| Formula | Space group | Case | Theory | Remark | Binding energy to the dislocation (positive if they attract, Fermi level 0.21 eV above the valence band) [eV] | Binding energy to the dislocation (positive if they attract, Fermi level 0.54 eV above the valence band) [eV] |
|---|---|---|---|---|---|---|
| cubic Si | Fd-3m | O replacing Si at the 90° Lomer dislocation, Burgers vector 1/2⟨110⟩, line along ⟨110⟩, glide plane (001), core structure: 5/7 ring, one defect per 15.4 Å of line | r2SCAN meta-GGA | this method missed its lab check; the crystal between the cell's cores is strongly sheared | 1.61 | 1.61 |